First-principles data

When Ca2Ni4ZnP3 (P-4m2) is calculated with r2SCAN, the plasma energy is 4.13 eV, the root-mean-square Fermi velocity is 4.18 ×10⁵ m/s, the product of resistivity and mean free path is 12.8 ×10⁻¹⁶ Ω m², the lowest free-carrier plasma energy is 3.40 eV, the maximum plasma energy ħω_p is 4.45 eV and the resistivity × MFP along the best axis is 10.9 ×10⁻¹⁶ Ω m².